Relaxed structures from a DFT study of these cases:
- an O vacancy with added H near the interface of amorphous Al2O3 on amorphous SiO2
- an O vacancy near the interface of amorphous Al2O3 on amorphous SiO2

They can include metastable forms and reference structures, such as a clean host or a free molecule. Learned potentials proposed many of the starting structures, and made any amorphous part.

A periodic cell (Al52HO147Si35, charge -1), relaxed in r2SCAN:
235
Lattice="11 0 0 0 11 0 0 0 24.3453" pbc="T T T"
Al 5.426 1.05 0.102
Al 2.48 2.848 0.079
O 0.927 2.024 0.223
O 3.967 8.945 0.249
O 3.006 6.128 0.313
Si 7.049 7.486 0.279
O 4.114 2.18 0.438
Si 8.802 5.23 0.424
Al 5.907 4.869 0.614
O 2.193 10.612 0.636
Al 10.483 2.908 0.806
Al 0.491 0.394 0.862
O 7.57 4.408 1.144
O 9.656 1.421 1.229
O 5.987 6.595 1.184
Al 9.83 7.79 1.213
O 8.071 8.363 1.236
O 1.812 8.153 1.575
Al 3.707 10.238 1.566
O 5.141 0.254 1.714
O 2.556 3.519 1.741
O 9.463 6.09 1.659
Al 2.353 6.474 1.878
O 5.36 4.124 2.087
Al 4.136 2.918 2.151
O 10.846 3.591 2.383
Al 8.536 1.289 2.577
O 10.505 8.528 2.594
O 0.5 10.912 2.599
O 1.152 5.588 2.807
Al 7.418 9.131 2.846
O 7.505 10.875 2.772
Al 5.376 6.854 2.931
O 5.813 8.516 2.937
Al 1.208 9.26 2.88
O 7.087 2.307 3.03
Al 7.086 4.161 3.01
Al 10.272 5.2 2.987
Al 1.484 3.739 3.141
O 3.008 9.99 3.143
O 3.618 6.577 3.178
Al 5.931 0.893 3.28
O 4.378 1.992 3.628
O 8.713 4.443 3.698
O 1.57 2.082 3.95
O 6.314 5.656 3.893
Al 0.268 0.928 4.025
O 9.552 1.425 4.016
O 8.408 8.438 4.096
O 2.74 4.15 4.364
O 10.194 6.284 4.35
Al 10.2 8.018 4.36
O 0.962 8.615 4.515
Al 3.819 10.379 4.662
O 5.527 10.853 4.692
Al 3.01 5.832 4.752
Al 3.1 2.412 4.987
Al 9.151 5.198 5.391
Al 9.327 2.411 5.481
O 10.76 3.405 5.487
O 3.549 8.867 5.529
O 0.204 10.933 5.526
O 2.943 0.603 5.603
Al 6.208 5.978 5.731
O 4.384 5.795 5.786
Al 7.891 8.232 5.805
O 7.982 6.405 5.979
Al 1.885 8.41 5.975
O 8.316 3.699 6.112
O 1.953 6.653 6.061
O 6.11 7.795 6.052
O 9.822 8.376 6.214
O 7.918 10.05 6.16
Al 6.433 0.034 6.307
O 6.542 1.706 6.502
Al 9.639 10.453 6.498
Al 1.573 0.214 6.649
O 3.472 3.052 6.657
O 9.44 1.264 6.787
O 10.295 5.546 6.781
Al 4.735 8.553 6.79
O 6.049 4.637 6.977
Al 10.891 3.955 7.139
Al 7.022 3.194 7.178
Al 4.304 4.625 7.255
O 1.719 9.575 7.365
O 5.495 10.03 7.369
O 1.178 1.568 7.676
O 1.48 4.302 7.719
Al 9.845 6.958 7.699
Al 1.817 6.013 7.761
Al 2.484 2.893 8.248
O 9.996 10.502 8.244
O 3.498 5.934 8.266
O 3.931 8.457 8.33
Al 10.446 1.33 8.387
O 10.059 3.123 8.504
O 0.519 7.043 8.495
O 8.733 8.113 8.576
O 8.737 5.645 8.794
O 7.216 3.271 8.959
O 4.104 3.74 8.97
Al 2.642 9.429 8.997
Al 5.544 9.411 9.169
Al 8.768 9.739 9.265
Al 7.768 6.924 9.449
O 7.13 10.393 9.377
Al 8.806 3.981 9.459
O 2.569 0.085 9.623
O 6.226 7.76 9.629
O 5.245 1.484 9.719
O 1.904 2.772 9.936
Al 5.627 3.354 9.948
Al 3.754 5.397 10.031
O 10.973 0.908 10.172
O 1.844 5.516 10.248
Al 0.797 6.974 10.268
Al 6.813 0.905 10.416
O 5.563 5.184 10.428
O 1.99 8.379 10.402
Al 4.269 0.172 10.514
O 8.508 1.336 10.549
Al 1.658 1.23 10.744
O 9.405 9.889 10.87
Si 9.705 0.43 11.138
O 9.333 4.092 11.097
O 4.048 6.941 11.11
O 10.368 7.305 11.136
O 7.828 6.674 11.191
Al 5.892 6.838 11.242
Al 1.629 3.95 11.286
O 6.349 2.743 11.46
Si 2.986 8.001 11.718
O 5.961 0.094 11.786
O 3.382 4.056 11.764
O 3.123 0.743 11.888
Si 9.131 7.094 12.136
O 1.013 2.289 12.178
H 3.57 9.187 12.322
O 0.887 4.883 12.571
O 10.063 0.717 12.683
Si 9.151 4.356 12.67
O 2.003 7.261 12.757
O 6.013 7.717 12.781
Si 6.522 3.096 13.016
O 9.476 5.868 13.112
O 8.6 8.259 13.123
O 7.64 4.201 13.21
Si 10.847 2.003 13.301
Si 6.14 0.248 13.389
Si 3.668 3.896 13.368
Si 3.25 0.908 13.528
O 9.945 3.279 13.547
Si 1.609 5.886 13.565
O 6.856 1.668 13.745
O 5.237 3.839 13.662
Si 7.099 8.391 13.759
O 3.09 2.469 13.923
O 4.649 0.302 14.017
O 6.904 9.991 14.014
O 2.959 5.142 14.138
O 2.138 0.011 14.296
O 0.243 1.621 14.818
O 0.678 6.378 14.769
O 7.046 7.731 15.251
Si 1.153 0.493 15.494
O 0.299 10.28 16.099
Si 0.018 6.435 16.214
O 9.814 5.373 16.443
O 10.411 7.907 16.511
O 1.992 1.156 16.699
Si 6.87 7.784 16.846
Si 10.732 9.302 17.248
O 1.174 6.104 17.283
O 5.423 7.169 17.26
O 7.073 9.357 17.341
O 8.165 1.131 17.564
O 7.84 6.697 17.561
O 1.67 3.547 17.712
Si 8.865 5.473 17.756
O 3.129 8.041 17.843
O 8.213 3.97 17.942
O 9.46 9.931 17.999
Si 1.917 1.999 18.056
Si 7.977 10.538 18.057
Si 1.882 5.053 18.259
O 3.459 5.468 18.275
Si 4.218 6.919 18.279
Si 8.044 2.467 18.546
O 0.765 9.052 18.454
O 3.326 1.867 18.85
Si 2.274 8.869 18.921
O 9.771 5.975 19.018
O 0.801 1.328 19.068
O 2.971 10.299 19.072
O 6.559 2.256 19.192
O 7.344 10.748 19.555
O 1.14 5.111 19.71
O 9.107 2.342 19.795
O 4.682 7.155 19.834
Si 3.424 0.609 19.868
Si 6.414 0.948 20.156
O 4.922 0.41 20.326
Si 10.703 5.61 20.295
O 2.329 8.06 20.324
Si 0.83 1.18 20.705
O 2.381 0.865 21.104
O 9.752 4.568 21.093
Si 3.663 7.497 21.065
Si 9.739 2.981 21.158
O 0.304 2.577 21.301
O 10.843 0.09 21.361
O 0.044 6.688 21.423
O 6.788 1.424 21.627
O 3.373 6.227 21.993
O 4.313 8.692 21.95
O 9.919 8.842 22.082
O 8.955 2.486 22.481
Si 0.026 7.771 22.6
Si 10.041 10.36 22.579
Si 7.828 1.38 22.838
O 8.556 10.942 22.82
O 1.503 8.384 22.864
O 2.545 4.003 23.177
Si 3.47 5.31 23.329
Si 4.961 9.248 23.296
O 5.139 10.818 23.29
O 5.031 4.863 23.52
O 6.338 8.435 23.576
O 7.94 6.323 23.886
O 10.786 10.35 24.015
O 10.521 7.315 24.066
O 7.01 1.694 24.193
O 9.874 4.228 24.202
Al 2.136 8.915 24.343

A periodic cell (Al52HO147Si35, charge +1), relaxed in r2SCAN:
235
Lattice="11 0 0 0 11 0 0 0 24.3453" pbc="T T T"
Al 5.493 1.119 0.041
Al 2.544 2.922 0.073
O 4.004 9.012 0.144
O 0.999 2.107 0.244
Si 7.128 7.483 0.255
O 4.109 2.152 0.375
Si 8.883 5.256 0.407
O 3.221 6.122 0.408
Al 6.005 4.865 0.613
O 2.273 10.691 0.649
Al 0.591 0.485 0.888
Al 10.625 3.04 0.868
O 8.269 8.423 1.037
Al 9.987 7.796 1.079
O 7.691 4.394 1.16
O 9.777 1.584 1.329
O 6.183 6.559 1.256
O 1.954 8.238 1.518
Al 3.847 10.25 1.504
O 5.223 0.367 1.694
O 9.513 6.145 1.672
O 2.641 3.498 1.797
Al 2.653 6.661 1.92
O 5.463 3.942 1.985
Al 4.2 2.79 2.12
O 0.039 3.881 2.408
O 5.988 8.73 2.416
O 10.655 8.563 2.461
O 0.608 0.035 2.65
Al 8.634 1.388 2.623
Al 7.622 9.234 2.553
Al 1.325 9.36 2.792
O 7.654 10.947 2.766
Al 7.081 4.095 2.944
Al 5.647 7.12 3.046
O 7.148 2.291 3.146
Al 10.089 5.209 3.057
O 1.647 5.804 3.147
O 3.091 10.075 3.081
Al 1.679 3.938 3.204
O 3.888 6.867 3.226
Al 6.019 0.854 3.27
O 4.382 1.922 3.671
O 8.668 4.437 3.76
O 6.28 5.506 3.798
O 8.559 8.462 3.857
Al 0.348 1.032 4.074
O 9.652 1.563 4.064
O 1.527 2.332 4.147
Al 10.325 8.051 4.192
O 3.071 4.237 4.425
O 10.195 6.305 4.405
O 1.021 8.698 4.425
Al 2.968 5.994 4.563
Al 3.793 10.53 4.608
O 5.544 10.769 4.654
O 6.101 7.881 4.841
Al 3.146 2.501 5.04
Al 7.79 8.191 5.4
O 3.476 8.979 5.444
Al 9.242 2.492 5.518
Al 9.105 5.194 5.497
Al 6.194 5.678 5.544
O 2.965 0.696 5.646
O 0.262 10.988 5.562
O 10.454 3.74 5.706
O 4.457 6.274 5.859
O 7.776 6.451 5.94
Al 1.848 8.522 5.937
O 1.945 6.752 6.036
Al 4.819 8.057 5.981
O 8.013 3.625 6.079
O 9.981 8.509 6.086
O 7.904 9.897 6.074
Al 6.355 10.745 6.274
Al 9.63 10.454 6.408
Al 1.608 0.299 6.704
O 9.35 1.242 6.734
O 6.33 1.379 6.703
O 3.258 3.154 6.743
O 5.761 4.404 6.765
O 9.991 5.774 7.009
O 5.543 9.244 7.109
Al 6.776 2.973 7.152
Al 4.133 4.655 7.327
Al 10.608 4.184 7.407
O 1.849 9.634 7.406
Al 10.073 7.42 7.516
O 1.055 1.633 7.69
Al 1.763 6.139 7.729
O 1.278 4.463 7.804
O 3.465 6.141 8.235
O 9.923 10.462 8.188
Al 10.339 1.323 8.347
Al 2.23 2.992 8.305
O 0.568 7.222 8.45
O 9.852 3.06 8.556
O 8.78 8.034 8.583
O 8.213 5.188 8.85
Al 5.703 9.183 8.884
O 6.885 2.962 8.952
O 3.846 3.863 9.002
Al 2.384 9.631 9.19
Al 8.691 9.717 9.216
O 6.995 10.373 9.162
Al 7.817 6.736 9.3
O 6.216 7.578 9.406
O 2.366 0.335 9.624
O 4.937 1.483 9.633
Al 8.494 3.647 9.602
O 4.183 9.689 9.554
Al 5.329 3.315 9.942
O 1.674 2.927 10.002
Al 3.616 5.546 10.001
O 10.792 0.949 10.166
Al 6.598 1.006 10.191
O 1.821 5.649 10.281
Al 0.811 7.173 10.303
O 8.312 1.39 10.398
O 5.386 5.105 10.394
O 1.745 8.598 10.368
Al 4.01 0.263 10.502
Al 1.44 1.371 10.802
O 9.149 9.976 10.857
Al 5.898 6.681 11.02
O 4.095 7.051 11.024
Si 9.497 0.518 11.103
O 7.716 6.652 11.1
O 10.254 7.269 11.077
O 9.165 3.931 11.186
O 6.126 2.695 11.409
Al 1.544 4.103 11.389
O 5.687 0.018 11.539
O 2.884 0.688 11.917
O 3.251 3.971 11.948
Si 9.029 7.025 12.068
O 0.836 2.403 12.236
H 3.79 9.244 12.442
Si 3.937 7.804 12.455
O 9.801 0.87 12.636
O 0.959 5.214 12.621
Si 8.985 4.293 12.736
O 5.676 7.569 12.766
Si 6.358 2.976 12.986
O 8.348 8.159 13.006
O 9.308 5.826 13.08
Si 5.934 0.148 13.172
O 7.46 4.094 13.221
O 2.813 7.127 13.34
Si 10.683 2.046 13.352
O 6.756 1.489 13.535
Si 3.508 3.686 13.537
Si 3.045 0.745 13.563
O 9.871 3.368 13.691
Si 6.928 8.299 13.744
O 5.093 3.591 13.763
Si 1.779 5.907 13.797
O 6.667 9.87 13.775
O 4.501 0.174 13.894
O 2.9 2.269 14.036
O 1.978 10.835 14.356
O 2.809 4.822 14.456
O 0.103 1.516 14.799
O 0.733 6.577 14.805
O 6.876 7.675 15.206
Si 1.006 0.418 15.537
O 0.102 10.273 16.181
Si 0.053 6.453 16.253
O 9.87 5.349 16.37
O 1.881 1.115 16.688
O 10.396 7.873 16.651
Si 6.856 7.721 16.845
O 1.222 6.05 17.267
O 5.427 7.107 17.272
O 7.125 9.293 17.281
O 7.859 6.612 17.444
Si 10.695 9.274 17.382
O 8.226 1.05 17.596
O 1.604 3.495 17.743
Si 8.901 5.4 17.677
O 8.262 3.894 17.839
O 3.135 7.966 17.846
Si 1.849 1.941 18.065
Si 7.969 10.471 18.103
O 9.434 9.823 18.208
Si 1.901 4.998 18.264
O 3.485 5.385 18.269
Si 4.222 6.844 18.293
Si 8.096 2.427 18.53
O 0.835 9.101 18.493
O 3.273 1.827 18.826
Si 2.347 8.858 18.926
O 9.782 5.899 18.953
O 3.126 10.251 19.045
O 0.759 1.229 19.077
O 6.607 2.241 19.169
O 7.227 10.687 19.537
O 1.179 5.132 19.716
O 9.152 2.385 19.788
O 4.718 7.093 19.831
Si 3.431 0.593 19.865
Si 6.418 0.963 20.162
Si 10.729 5.64 20.249
O 2.397 8.068 20.336
O 4.905 0.55 20.421
Si 0.815 1.123 20.718
O 2.36 0.774 21.088
Si 9.8 3.018 21.148
O 9.843 4.608 21.121
Si 3.744 7.532 21.062
O 0.35 2.559 21.276
O 0.029 6.832 21.272
O 10.833 0.076 21.454
O 6.911 1.409 21.604
O 4.415 8.78 21.858
O 3.46 6.336 22.082
O 9.87 8.853 22.262
O 9.018 2.551 22.481
Si 0.066 7.786 22.553
Si 10.059 10.38 22.703
O 1.509 8.483 22.812
Si 7.894 1.457 22.853
O 8.614 0.022 23
O 2.613 4.105 23.208
Si 5.061 9.268 23.231
O 5.322 10.825 23.288
Si 3.602 5.363 23.364
O 5.154 4.881 23.502
O 6.364 8.358 23.531
O 8.019 6.311 23.857
O 10.692 7.162 24.005
O 10.849 10.361 24.134
O 7.043 1.839 24.174
O 9.991 4.284 24.213
Al 2.177 9.037 24.266

A periodic cell (Al52HO147Si35, net moment 1 μB), relaxed in r2SCAN:
235
Lattice="11 0 0 0 11 0 0 0 24.3453" pbc="T T T"
Al 2.391 8.468 0.024
Al 5.393 1.001 0.124
Al 2.514 2.893 0.131
O 2.902 6.332 0.193
Si 7.154 7.407 0.239
O 4.196 8.728 0.324
O 1.046 1.953 0.355
Si 8.924 5.152 0.413
O 4.086 2.134 0.487
Al 6.018 4.792 0.575
O 2.387 10.327 0.583
Al 0.866 0.226 0.771
Al 10.535 2.816 0.863
O 7.676 4.342 1.136
O 9.471 1.534 1.206
O 6.095 6.524 1.161
Al 9.892 7.753 1.211
O 8.133 8.307 1.223
Al 3.856 10.036 1.59
O 5.173 0.205 1.741
O 9.566 6.038 1.651
O 1.904 8.034 1.679
O 2.654 3.652 1.771
Al 2.409 6.353 1.911
O 5.46 4.055 2.051
Al 4.191 2.903 2.171
O 10.947 3.558 2.413
O 0.632 10.89 2.534
Al 8.532 1.266 2.594
O 10.57 8.511 2.583
Al 7.455 9.095 2.801
O 7.52 10.836 2.802
O 1.227 5.561 2.943
Al 5.462 6.795 2.89
O 5.843 8.478 2.873
Al 1.284 9.212 2.877
Al 7.151 4.092 2.989
Al 10.327 5.149 3.006
O 7.104 2.26 3.13
Al 1.555 3.714 3.194
O 3.717 6.468 3.15
O 3.069 9.933 3.151
Al 5.952 0.841 3.3
O 4.414 1.967 3.648
O 8.769 4.381 3.695
O 6.363 5.581 3.881
Al 0.334 0.875 3.975
O 9.616 1.355 4.001
O 1.625 2.057 3.987
O 8.458 8.416 4.057
Al 10.247 7.988 4.326
O 2.831 4.117 4.417
O 10.196 6.257 4.352
O 0.986 8.603 4.531
Al 3.029 5.821 4.741
Al 3.84 10.326 4.673
O 5.541 10.791 4.711
Al 3.165 2.378 5.014
Al 9.35 2.375 5.432
Al 9.187 5.131 5.386
O 10.742 3.427 5.467
O 3.548 8.792 5.486
O 0.261 10.897 5.523
O 3.005 0.569 5.632
Al 6.266 5.913 5.681
Al 7.93 8.185 5.739
O 4.394 5.926 5.842
O 6.171 7.752 5.819
O 8.028 6.355 6.016
Al 1.903 8.378 5.991
O 8.273 3.616 6.071
O 1.941 6.618 6.06
O 9.845 8.353 6.196
O 7.915 9.979 6.205
Al 6.388 10.898 6.329
Al 9.655 10.418 6.464
Al 1.616 0.207 6.647
O 6.482 1.555 6.648
O 9.454 1.225 6.745
O 3.483 3.044 6.69
Al 4.724 8.203 6.657
O 10.313 5.516 6.784
O 6.008 4.559 6.911
Al 6.985 3.104 7.143
Al 10.914 3.934 7.126
Al 4.276 4.656 7.267
O 5.426 9.75 7.33
O 1.866 9.571 7.419
Al 9.824 6.95 7.637
O 1.18 1.567 7.659
O 1.494 4.305 7.717
Al 1.786 6.023 7.771
O 10.033 10.478 8.218
Al 10.447 1.315 8.342
Al 2.466 2.889 8.263
O 3.48 6.008 8.309
O 10.04 3.096 8.457
O 0.481 7.067 8.469
O 8.723 8.102 8.565
O 8.727 5.614 8.754
O 7.188 3.249 8.937
O 4.048 3.77 8.979
Al 5.789 9.306 9.018
Al 2.614 9.553 9.105
Al 8.814 9.727 9.243
Al 8.799 3.96 9.41
Al 7.789 6.882 9.424
O 7.139 10.39 9.359
O 6.209 7.667 9.532
O 5.165 1.425 9.603
O 2.447 0.211 9.674
O 4.283 9.659 9.819
O 1.826 2.826 9.944
Al 5.588 3.376 9.877
Al 3.691 5.381 10.082
O 10.86 0.969 10.166
O 1.776 5.544 10.238
Al 0.745 7.003 10.242
Al 6.715 0.94 10.402
O 5.527 5.164 10.424
O 1.968 8.384 10.364
Al 4.135 0.318 10.558
O 8.385 1.329 10.669
Al 1.526 1.312 10.78
O 9.385 9.9 10.856
O 9.362 4.087 11.039
O 4.022 6.943 11.092
O 10.32 7.317 11.116
Si 9.631 0.445 11.165
O 7.793 6.671 11.16
Al 5.869 6.795 11.219
Al 1.531 4.003 11.291
O 6.181 2.674 11.385
O 5.731 0.062 11.683
Si 2.963 8.006 11.699
O 3.302 4.119 11.751
O 3.019 0.814 11.924
Si 9.09 7.096 12.121
O 0.914 2.347 12.196
H 3.531 9.2 12.301
Si 9.095 4.351 12.604
O 0.816 4.921 12.593
O 10.048 0.695 12.698
O 1.955 7.288 12.719
O 5.978 7.704 12.729
Si 6.43 3.087 12.926
O 7.544 4.203 13.012
O 9.4 5.854 13.084
O 8.558 8.271 13.083
Si 6.015 0.243 13.303
Si 10.762 2.017 13.329
Si 3.599 3.95 13.359
O 9.81 3.265 13.531
Si 3.157 0.971 13.567
O 6.783 1.645 13.605
O 5.176 3.844 13.607
Si 1.547 5.938 13.568
Si 7.053 8.397 13.71
O 3.009 2.538 13.932
O 6.823 10.002 13.873
O 4.567 0.345 14.001
O 2.912 5.207 14.126
O 2.062 0.08 14.346
O 0.608 6.462 14.746
O 0.151 1.663 14.847
O 7.006 7.785 15.207
Si 1.077 0.559 15.553
Si 10.951 6.515 16.2
O 0.267 10.326 16.163
O 9.775 5.421 16.428
O 10.311 7.976 16.482
O 1.905 1.259 16.733
Si 6.841 7.856 16.808
O 1.135 6.235 17.249
O 5.376 7.284 17.202
Si 10.675 9.327 17.284
O 7.071 9.428 17.277
O 7.78 6.742 17.517
O 8.135 1.194 17.578
O 1.693 3.686 17.647
Si 8.815 5.529 17.739
O 8.161 4.029 17.944
O 3.151 8.245 17.883
O 9.429 9.989 18.043
Si 1.886 2.15 18.065
Si 7.946 10.596 18.053
Si 1.851 5.186 18.224
O 3.415 5.631 18.247
Si 4.2 7.064 18.258
O 0.694 8.982 18.477
Si 7.997 2.527 18.565
O 3.309 1.965 18.82
O 9.728 6.071 18.977
Si 2.206 8.955 18.975
O 0.759 1.596 19.126
O 6.516 2.292 19.217
O 2.703 10.455 19.19
O 7.278 10.77 19.533
O 1.095 5.2 19.668
O 9.059 2.429 19.813
O 4.712 7.234 19.806
Si 3.346 0.744 19.887
Si 6.344 0.959 20.145
O 4.845 0.411 20.256
Si 10.665 5.724 20.258
O 2.348 8.098 20.343
Si 0.797 1.353 20.751
Si 3.687 7.507 21.042
O 2.373 1.148 21.142
O 9.711 4.696 21.061
Si 9.617 3.117 21.185
O 10.922 0.122 21.307
O 0.017 6.812 21.369
O 0.143 2.638 21.465
O 6.678 1.36 21.644
O 3.396 6.19 21.917
O 4.343 8.626 22.012
O 9.935 8.944 22.133
O 8.673 2.76 22.442
Si 0.043 7.848 22.595
Si 10.097 10.482 22.564
O 8.645 0.152 22.779
Si 7.75 1.489 22.825
O 1.545 8.369 22.894
O 2.509 4.06 23.245
Si 3.449 5.357 23.3
Si 5.081 9.148 23.321
O 5.178 10.72 23.356
O 6.485 8.351 23.499
O 4.981 4.896 23.59
O 8.039 6.228 23.87
O 10.549 7.326 24.047
O 10.835 10.486 23.987
O 6.908 1.756 24.176
O 10.034 4.172 24.224

A periodic cell (Al52HO147Si35, charge -1), relaxed in r2SCAN:
235
Lattice="11 0 0 0 11 0 0 0 24.3453" pbc="T T T"
Al 2.136 8.91 0.002
Al 5.425 1.055 0.106
Al 2.477 2.853 0.077
O 0.924 2.028 0.224
O 2.992 6.138 0.31
Si 7.047 7.491 0.286
O 3.966 8.948 0.252
O 4.11 2.182 0.439
Si 8.798 5.234 0.426
Al 5.904 4.877 0.617
O 2.191 10.614 0.623
Al 10.477 2.911 0.804
Al 0.493 0.393 0.858
O 7.565 4.413 1.145
O 9.646 1.428 1.226
O 5.985 6.602 1.19
Al 9.831 7.796 1.221
O 8.07 8.368 1.244
O 1.805 8.154 1.58
Al 3.7 10.249 1.56
O 5.14 0.257 1.715
O 2.554 3.53 1.736
O 9.464 6.094 1.657
Al 2.349 6.475 1.882
O 5.356 4.128 2.086
Al 4.131 2.923 2.152
O 10.841 3.597 2.38
Al 8.528 1.298 2.575
O 10.501 8.527 2.609
O 0.494 10.905 2.591
O 1.148 5.59 2.817
O 7.499 10.882 2.777
Al 5.371 6.859 2.942
O 5.813 8.52 2.942
Al 7.416 9.138 2.85
Al 1.207 9.255 2.897
O 7.08 2.311 3.035
Al 7.077 4.166 3.014
Al 10.269 5.207 2.987
Al 1.478 3.735 3.138
O 3.001 9.998 3.133
O 3.615 6.57 3.18
Al 5.926 0.895 3.288
O 4.38 1.994 3.625
O 8.707 4.448 3.692
O 1.57 2.072 3.93
O 6.302 5.657 3.903
Al 0.264 0.924 4.013
O 9.55 1.43 4.009
O 8.399 8.459 4.114
O 10.17 6.292 4.346
O 2.732 4.138 4.36
Al 10.198 8.025 4.375
O 0.962 8.617 4.539
Al 2.998 5.821 4.75
Al 3.819 10.36 4.656
O 5.524 10.851 4.704
Al 3.096 2.402 4.979
Al 9.12 5.205 5.381
Al 9.344 2.404 5.481
O 10.781 3.385 5.49
O 3.568 8.847 5.488
O 0.185 10.943 5.519
O 2.944 0.599 5.587
Al 6.18 5.978 5.749
O 4.368 5.746 5.79
Al 7.834 8.222 5.803
O 7.953 6.405 5.976
Al 1.92 8.414 6
O 8.301 3.678 6.086
O 1.952 6.642 6.053
O 6.055 7.787 6.093
O 9.809 8.371 6.227
O 7.891 10.026 6.209
Al 6.392 10.993 6.326
Al 9.628 10.444 6.496
Al 1.572 0.214 6.634
O 6.504 1.662 6.558
O 3.471 3.036 6.655
O 9.414 1.253 6.788
O 10.282 5.546 6.752
Al 4.592 8.445 6.905
O 6.053 4.616 6.994
Al 10.922 3.979 7.121
Al 7.023 3.164 7.166
Al 4.306 4.603 7.258
O 1.726 9.606 7.357
O 5.48 9.951 7.431
O 1.176 1.583 7.651
O 1.51 4.333 7.71
Al 9.896 6.988 7.654
Al 1.874 6.047 7.77
Al 2.473 2.885 8.232
O 10.026 10.507 8.237
O 3.554 5.945 8.301
Al 10.464 1.334 8.356
O 10.082 3.121 8.473
O 0.534 7.034 8.486
O 8.796 8.099 8.615
O 8.764 5.605 8.762
Al 2.872 9.402 8.95
O 7.246 3.224 8.956
O 4.104 3.709 8.97
Al 5.856 9.328 9.088
Al 8.883 9.716 9.3
Al 8.836 3.964 9.429
Al 7.845 6.873 9.442
O 7.228 10.378 9.444
O 2.591 0.14 9.595
O 6.279 7.663 9.556
O 5.271 1.414 9.655
O 1.882 2.791 9.921
Al 5.641 3.336 9.898
O 4.429 9.621 10.024
Al 3.761 5.359 10.062
O 10.941 0.939 10.165
O 1.852 5.516 10.25
Al 0.833 6.998 10.258
O 5.586 5.135 10.428
O 2.061 8.361 10.357
Al 6.813 0.93 10.467
Al 4.21 0.29 10.554
Al 1.633 1.238 10.705
O 8.488 1.314 10.721
O 9.49 9.874 10.902
O 9.371 4.082 11.064
O 4.088 6.904 11.113
O 10.396 7.288 11.141
Si 9.735 0.42 11.192
O 7.859 6.657 11.182
Al 5.922 6.782 11.224
Al 1.608 3.957 11.278
O 6.292 2.681 11.424
O 5.843 0.077 11.749
Si 3.029 7.993 11.689
O 3.374 4.054 11.752
O 3.087 0.77 11.908
Si 9.159 7.074 12.138
O 1.008 2.308 12.164
H 3.578 9.144 12.38
Si 9.151 4.332 12.633
O 0.883 4.868 12.591
O 10.161 0.664 12.727
O 2.01 7.245 12.702
O 6.043 7.676 12.753
Si 6.503 3.07 12.973
O 7.619 4.181 13.114
O 9.472 5.835 13.109
O 8.619 8.239 13.122
Si 10.871 2.007 13.312
Si 6.088 0.224 13.356
Si 3.66 3.902 13.357
Si 3.22 0.921 13.548
O 9.898 3.237 13.524
Si 1.617 5.899 13.549
O 5.233 3.819 13.635
O 6.837 1.634 13.684
Si 7.109 8.368 13.737
O 3.077 2.485 13.933
O 6.885 9.973 13.939
O 4.62 0.302 14.025
O 2.973 5.161 14.123
O 2.112 0.024 14.314
O 0.274 1.689 14.842
O 0.695 6.411 14.755
O 7.04 7.745 15.241
Si 1.142 0.525 15.517
O 0.257 10.33 16.112
Si 0.033 6.457 16.201
O 9.829 5.393 16.429
O 10.427 7.93 16.501
O 2.004 1.16 16.718
Si 6.874 7.794 16.839
O 1.186 6.118 17.271
O 5.431 7.177 17.262
Si 10.729 9.32 17.254
O 7.077 9.368 17.331
O 7.85 6.705 17.543
O 8.179 1.134 17.564
O 1.675 3.56 17.71
Si 8.879 5.484 17.744
O 3.141 8.06 17.844
O 8.232 3.976 17.928
O 9.456 9.921 18.026
Si 1.922 2.015 18.069
Si 7.979 10.543 18.062
Si 1.887 5.069 18.254
O 3.463 5.482 18.272
Si 4.224 6.932 18.281
O 0.779 9.073 18.445
Si 8.056 2.475 18.541
O 3.328 1.888 18.867
Si 2.284 8.886 18.922
O 9.777 5.989 19.009
O 0.803 1.345 19.076
O 2.978 10.317 19.079
O 6.566 2.267 19.18
O 7.336 10.758 19.553
O 1.142 5.129 19.704
O 9.112 2.351 19.795
O 4.685 7.164 19.837
Si 3.426 0.625 19.88
Si 6.415 0.967 20.154
O 4.924 0.43 20.332
Si 10.704 5.624 20.291
O 2.333 8.072 20.322
Si 0.83 1.193 20.713
O 2.38 0.876 21.114
O 9.75 4.58 21.083
Si 3.663 7.505 21.067
Si 9.74 2.993 21.159
O 0.305 2.592 21.306
O 10.839 0.104 21.36
O 0.042 6.698 21.423
O 6.79 1.451 21.621
O 3.369 6.234 21.992
O 4.316 8.698 21.953
O 9.918 8.852 22.074
O 8.957 2.496 22.481
Si 0.022 7.783 22.6
Si 10.034 10.37 22.575
Si 7.826 1.393 22.835
O 8.547 10.952 22.808
O 1.501 8.391 22.864
O 2.543 4.008 23.176
Si 3.464 5.318 23.33
Si 4.962 9.253 23.3
O 5.14 10.824 23.291
O 5.025 4.875 23.523
O 6.339 8.442 23.583
O 7.936 6.329 23.89
O 10.774 10.36 24.012
O 10.515 7.332 24.067
O 7.007 1.703 24.19
O 9.87 4.234 24.2
